Calculated properties

orthorhombic ordered Hf0.5Zr0.5B2 (space group Immm); r2SCAN; interband ε2 (3 eV): 14; interband ε2 (5 eV): 8.1
ScMg2Zn9 (space group R-3m); r2SCAN; interband ε2 (0.5 eV): 81; interband ε2 (0.75 eV): 54; interband ε2 (1 eV): 40; interband ε2 (1.25 eV): 39; interband ε2 (1.5 eV): 33; interband ε2 (2 eV): 35
Hf2N (space group P-3m1); r2SCAN; interband ε2 (3 eV): 10; interband ε2 (5 eV): 7.6
La4Pd12As (space group Im-3m); r2SCAN; interband ε2 (0.5 eV): 42; interband ε2 (0.75 eV): 21; interband ε2 (1 eV): 23; interband ε2 (1.25 eV): 23; interband ε2 (1.5 eV): 21; interband ε2 (2 eV): 16
ZrP (space group Fm-3m); r2SCAN; interband ε2 (0.5 eV): 29; interband ε2 (0.75 eV): 16; interband ε2 (1 eV): 12; interband ε2 (1.25 eV): 10; interband ε2 (1.5 eV): 7.5; interband ε2 (2 eV): 6.5
tetragonal Ni6IrZn (space group P4/mmm); r2SCAN; interband ε2 (3 eV): 13; interband ε2 (5 eV): 5.5
cubic MgIrZn2 (space group Fm-3m); r2SCAN; interband ε2 (0.5 eV): 16; interband ε2 (0.75 eV): 21; interband ε2 (1 eV): 27; interband ε2 (1.25 eV): 21; interband ε2 (1.5 eV): 12; interband ε2 (2 eV): 13
monoclinic TiTeSe (space group P21/m); r2SCAN+rVV10; interband ε2 (3 eV): 9.6; interband ε2 (5 eV): 5.4
tetragonal LaPdGa2Al (space group I-4m2); r2SCAN; interband ε2 (0.5 eV): 49; interband ε2 (0.75 eV): 36; interband ε2 (1 eV): 27; interband ε2 (1.25 eV): 20; interband ε2 (1.5 eV): 19; interband ε2 (2 eV): 16
La8Ge3PTe4 (space group R-3m); r2SCAN+rVV10; interband ε2 (0.5 eV): 0.50; interband ε2 (0.75 eV): 2.9; interband ε2 (1 eV): 7.6; interband ε2 (1.25 eV): 9.8; interband ε2 (1.5 eV): 9.5; interband ε2 (2 eV): 6.5
orthorhombic WCo2B4 (space group Immm); r2SCAN; interband ε2 (3 eV): 14; interband ε2 (5 eV): 11
cubic YSc6S8 (space group Fm-3m); r2SCAN; interband ε2 (0.5 eV): 10; interband ε2 (0.75 eV): 7.3; interband ε2 (1 eV): 2.8; interband ε2 (1.25 eV): 2.2; interband ε2 (1.5 eV): 1.8; interband ε2 (2 eV): 1.0